Calculated properties

SrPdF4 (strontium palladium fluoride) (I4/mcm) was studied in DFT-HSE06, where its magnetic moment equals 0.00 μB per atom.